First-principles data

formula & space group & method & result \\
\hline
C6H4CaN2O5 & P21/c & r2SCAN+rVV10 shifted to the HSE06 gap & 589 nm refractive index along an indicatrix axis inclined at 24° to a 1.54; refractive index at 589 nm at 48° to the c axis 1.81; n$_b$(589 nm) 1.87 \\
Li2AgTcCl8 & C2/m & r2SCAN shifted to the HSE06 gap & n$_b$(589 nm) 0.15; refractive index n$_a$ at 589 nm 2.02; RI (λ = 589 nm, ⊥ ab plane) 3.20 \\